Simulation summary

Task: estimate the DFT (r2SCAN) result for a (111) slab of perovskite lanthanum rhodium oxide (remark: may be polar).
Answer: surface energy 1.71 J/m2

Q: What does DFT (PBEsol) give for a (131) slab of Sc$_6$AsSe$_5$ in C2/m?
A: The surface energy is 0.56 J/m2.

Task: estimate the r²SCAN+D4 result for a (10-3) slab of Bi$_3$SbTe$_6$ in P2$_1$/m.
Answer: surface energy 0.21 J/m2

Task: estimate the DFT (r2SCAN) result for a (101) slab of KNaPrNbO$_5$ in P4/nmm.
Answer: surface energy 0.66 J/m2

Task: estimate the DFT (r2SCAN) result for a (012) slab of Ba$_3$SrSb$_2$O$_9$ in P-1.
Answer: surface energy 1.03 J/m2

Q: What does DFT (r2SCAN) give for a (001) slab of RhSi$_{29}$N$_{40}$ in Pm (remark: may be polar)?
A: The surface energy is 2.45 J/m2.

Q: What does r²SCAN+rVV10 give for the (211) surface of CdSiSb2 in I-42d?
A: The surface energy is 0.70 J/m2.

Task: estimate the r²SCAN+rVV10 result for a (100) slab of cadmium zinc sulfide (Cd$_2$ZnS$_3$) in Cmc2$_1$.
Answer: surface energy 0.58 J/m2